First-principles data

Compound  Space group  Case  Functional  Remark  Result
wurtzite AlN  P6_3mc  molybdenum atom occupying an aluminum lattice site  hybrid DFT (HSE06)  -  emission width at 300 K (hole capture at charge 0) 0.63 eV
gaseous ZrO⁻  -  doublet, anion of: zirconium monoxide  ωB97X-D3(BJ)  -  Zr-O distance 1.758 Å
β-Si3N4(0001) slab with 6.0 NH2 and 6.0 NH surface sites per nm²  -  reaction N-SiH3* + NH2 → N-SiH2* + NH3 (hydrogen abstraction by a radical; following N-H* + SiH3(NiPr2) → N-SiH3* + HNiPr2; the grafted Si is bonded to one NH of the surface), computational cell spanning 1.50 nm^2  r2SCAN+rVV10  so low a frequency is only rough  lower bound on the transition state's imaginary frequency 55 cm-1
an adatom of Li on free-standing monolayer 1T-PtSe2  -  -  r2SCAN+rVV10  such values missed their lab check  transition level above valence band (+1/0) 1.12 eV; transition level below conduction band (+1/0) 0.45 eV; transition level relative to the vacuum level (+1/0) -4.83 eV; transition level above valence band (0/-1) 1.73 eV; transition level below conduction band (0/-1) -0.16 eV; transition level relative to the vacuum level (0/-1) -4.22 eV
gas-phase dissociative electron attachment e⁻ + Ti(OEt)4 → Ti(OEt)3⁻ + OEt  -  -  PBE0-D3(BJ)//ωB97X-D3(BJ)  not checked against measurements; a structure keeps a stray imaginary mode  thermochemical threshold energy at 0 K 3.88 eV
OH adsorbed on hydroxylated bixbyite In2O3(111), with 3.4 bridging OH per nm²  -  molecular adsorbate, areal density 0.56 nm⁻²  r2SCAN+rVV10  not checked against measurements; a bond of the surface opens  adsorption energy (negative if bound) -1.27 eV
reaction Co(acac)2(g) + SiHCl3(g) + 2 H2(g) → CoSi(s) + 2 CH3CCH(g) + C2H4(g) + 2 CO(g) + 3 HCl(g) + 2 H2O(g)  -  acac: acetylacetonate  ωB97M-V with measured sublimation enthalpies and rev-vdW-DF2's formation energy of the solid  this method missed its lab check  reaction enthalpy at 298 K 6.19 eV
inverse spinel Zn2SnO4  P4_122  strontium atom occupying a tin lattice site  hybrid DFT (HSE06)  this charge state isn't settled  distance from the Sr atom to its nearest neighbour, O (charge +2) 2.29 Å; displacement of the Sr atom from the lattice site (charge +2) 2.10 Å; distance from the Sr atom to its nearest neighbour, O (charge 0) 2.30 Å; displacement of the Sr atom from the lattice site (charge 0) 0.30 Å; distance from the Sr atom to its nearest neighbour, O (charge -1) 2.30 Å; displacement of the Sr atom from the lattice site (charge -1) 0.20 Å
hydroxylated α-Al2O3(0001) surface with 15.3 bridging OH groups per nm²  -  gain peak (mostly the O-H stretch of hydrogen-bonded OH bonded to two Al; the higher in wavenumber of 2 such) in the infrared difference spectrum (after less before, reacting groups only, field normal to the surface, 20 cm-1 line width) of the step O-H* + Hf(MeCp)2Me(OMe) → O-Hf(MeCp)2(OMe)* + CH4, slab model with a cell area of 1.4 nm²  r2SCAN+rVV10  not checked against measurements; the product may have lower forms  infrared intensity gained (per cell, as that of one line of the same height) 140 km/mol
low-density amorphous InGaZnO4 (5.24 g/cm³)  -  O atom (bonded to 2 In and 1 Ga at 1.85 to 2.15 Å), defect-free, melt-quenched sample 5  LAK on r2SCAN geometries  such values missed their lab check; a learned potential made the glass  quadrupole coupling C_Q of ¹⁷O 3.13 MHz
bare (010) surface of β-Ga2O3  -  reaction Ga(tfac)3* + 3 H* (on O) → Ga vacancy holding 3 H + Ga(tfac)3(g) (tfac = trifluoroacetylacetonate) at a top Ga atom (originally bonded to 3 O), in-plane supercell area: 1.37 nm2  r2SCAN+rVV10  not checked against measurements; a state may be metastable; crowded by its periodic images; the surface is metastable, as it has a lower form  desorption energy of the etch product 4.25 eV
Ir  Fm-3m  free-standing 0.68 nm thick (110) film, 5 atomic layers, with 9.5 H atoms/nm² adsorbed in an ordered layer on the top face  DFT (r2SCAN)  not checked against measurements; magnetic here, unlike the bulk, perhaps spuriously  adsorption energy per H atom (against ½ H2, negative if bound, without zero-point energy) -0.58 eV